Compound; Space group; Case; Functional; Remark; Work function [eV]
V3Ru; Cmcm; (001) surface, slab thickness = 8.4 Å; r2SCAN+SOC; -; 4.71
WAlO4; P21/c; (010) surface, slab thickness = 6.8 Å; HISS; -; 4.83
BaRu2BP; I4mm; (100) surface, slab thickness = 4.0 Å; r2SCAN; -; 4.32
Sc4Pt2AgZn; R-3m; (11-20) surface, 4.7 Å film; PBEsol; -; 3.60
Ag2CuAl2; R3m; (11-20) surface, slab thickness = 7.1 Å; r2SCAN; -; 4.28
V5Si; Cmmm; (100) surface, slab thickness = 6.1 Å; r2SCAN; -; 4.92
LaIr2In2; I4/mmm; (100) surface, slab thickness = 6.4 Å; BEEF-vdW; -; 4.20
Nb6PtGa; I4/mmm; (100) surface, slab thickness = 7.1 Å; PBEsol; -; 4.65
MgIn2; C2/c; (001) surface, 6.9 Å film; vdW-DF3-opt2; doubtful; 4.11
Fe3AlSi2; P4/mmm; (110) surface, slab thickness = 7.8 Å; r2SCAN; -; 4.82
HfNiGe2; Pmn21; (100) surface, slab thickness = 3.9 Å; LDA; doubtful; 4.97
Mg5Zn4Al4; I4/m; (101) surface, slab thickness = 7.6 Å; PBEsol; -; 3.92